According to LDA, WC-type MoN (P-6m2) (+3.6% shear strain between [11-20] and [0001]) has a density of states within about 0.2 eV of the Fermi level of 0.533 states/eV per atom, a mean Fermi velocity of 6.215 10⁵ m/s, an energy relative to the unstrained cell of 4.938 meV/atom and a shear stress of 4.845 GPa.
According to vdW-DF-cx, tungsten triselenide (Pm3̄m) (remark: without LO-TO splitting) has a highest zone-center phonon frequency of 238 cm-1.